1. Mo(110) on a wurtzite-type BeO(10−10) substrate: r2SCAN+rVV10 with HSE06 band edges barrier height Φ_Bn 5.09 eV
2. CuGaS2(110) covered by LiC(011): r2SCAN+rVV10 with HSE06 band edges VBM of LiC relative to CuGaS2 -2.48 eV, CBM of LiC relative to CuGaS2 -0.0208 eV
3. ZnO(11-20) on top of GaP(100): r2SCAN+rVV10 interfacial work of separation 1.57 J m-2, minimum interfacial distance 1.89 Å, interface dipole potential 0.411 eV
4. SrCaSn(101) on top of BaSe(100): r2SCAN+rVV10 interfacial work of separation 0.668 J m-2, minimum interfacial distance 3.05 Å, interface dipole potential 0.611 eV
5. R-3m RbSmS2(11-20) on Pm-3m SrTiO3(100): r2SCAN+rVV10 with HSE06 band edges (remark: 4f levels left out) VBM of RbSmS2 relative to SrTiO3 1.54 eV, CBM of RbSmS2 relative to SrTiO3 1.30 eV
6. film of Ir on BP(001): r2SCAN with HSE06 band edges (remark: this method failed a lab check: a barrier's change between two contacts on one III–V crystal; this method failed a lab check: a barrier's change between two nitrides or other such compounds on Si or Ge) barrier height Φ_Bn 1.18 eV, barrier height Φ_Bp 0.767 eV
7. I-42d AgAlTe2(110) on I-42d SiO2(100): r2SCAN+rVV10 with HSE06 band edges VBM of AgAlTe2 relative to SiO2 3.67 eV, CBM of AgAlTe2 relative to SiO2 -2.20 eV
8. MoxW1−xSe2 (x = 0.25)/Bi2Te3 van der Waals heterostructure: r2SCAN+rVV10 E_bind 15.3 meV Å⁻², interlayer separation 3.61 Å, interface dipole energy -0.0405 eV
9. Al(111) on top of BeSiN2(010): r2SCAN+rVV10 (remark: this method failed a lab check: work of separation) interfacial work of separation 1.71 J m-2
10. Cs2TeCl6(110) on top of CuGaS2(110): r2SCAN+rVV10 interfacial work of separation 0.302 J m-2, minimum interfacial distance 2.41 Å, interface dipole potential -1.06 eV
11. PtTeS/WSeTe van der Waals heterostructure: HSE06 with r2SCAN's spin-orbit shift (remark: unreliable, as it has next to no gap) theoretical bandgap of WSeTe 1.49 eV, theoretical bandgap of PtTeS 1.23 eV
12. tetragonal ZrNi2Si3 in I4/mmm, tetragonal: r²SCAN magnetization M 0.0 μ_B/atom
13. Sn(100)/CsAu(110) interface: r2SCAN+rVV10 with HSE06 band edges (remark: this method failed a lab check: a barrier's change between two metals on one substrate) barrier height Φ_Bn 0.233 eV, barrier height Φ_Bp 0.838 eV
14. R3m Ga3PO7(11-20) on Fd-3m Si(111): r2SCAN+rVV10 with HSE06 band edges VBM of Ga3PO7 relative to Si -4.47 eV, CBM of Ga3PO7 relative to Si -0.117 eV
15. Si2N2O(100) covered by PbO(100): r2SCAN+rVV10 with HSE06 band edges VBM of PbO relative to Si2N2O 1.62 eV, CBM of PbO relative to Si2N2O -2.13 eV
16. InGaN2(010) [wurtzite (10-10)] covered by Ca3Ti2O7(110): r2SCAN+rVV10 with HSE06 band edges VBM of Ca3Ti2O7 relative to InGaN2 -1.78 eV, CBM of Ca3Ti2O7 relative to InGaN2 0.655 eV
17. tetragonal YSi2(001) on top of CaMg2Bi2(0001): r2SCAN+rVV10 minimum interfacial distance 2.60 Å, interface dipole potential 0.791 eV
18. F-43m SiGe(110) on I41/amd HfSiO4(101): r2SCAN+rVV10 interfacial work of separation 0.773 J m-2, minimum interfacial distance 1.76 Å, interface dipole potential 0.928 eV
19. V3B2(100)/InGaZnO4(11-20) interface: r2SCAN+rVV10 with HSE06 band edges (remark: this method failed a lab check: a barrier's change between two metals on one substrate) barrier height Φ_Bn -0.0316 eV, barrier height Φ_Bp 3.02 eV
20. MgBr2(0001) on top of CuInSe2(101): r2SCAN+rVV10 interfacial work of separation 0.155 J m-2, minimum interfacial distance 3.50 Å, interface dipole potential -0.0705 eV
21. Fm-3m Pt(110) on Pnma LaFeO3(100): r2SCAN+rVV10 (remark: this method failed a lab check: work of separation) interfacial work of separation 1.98 J m-2
22. MgPSe3(0001) covered by CaSO4(001): r2SCAN+rVV10 with HSE06 band edges VBM of CaSO4 relative to MgPSe3 -1.74 eV, CBM of CaSO4 relative to MgPSe3 3.48 eV
23. body-centered cubic W(111) on top of rhombohedral InSe(0001), coincidence cell 2: r2SCAN+rVV10 (remark: this method failed a lab check: work of separation) interfacial work of separation 1.60 J m-2
24. Fm-3m Co2FeSi(110) on Im-3m W(110): r2SCAN+rVV10 interfacial work of separation 5.28 J m-2, minimum interfacial distance 2.57 Å, Φ(Co2FeSi) − Φ(W) 0.0115 eV